Computed values

Ba2Y2LiAg3 (No. 107) by WC (remark: doubtful: it includes the strain energy of another functional's geometry) → E_mix (ref. BaYAg2 and BaYLi2, both P4/mmm) -15.17 meV atom⁻¹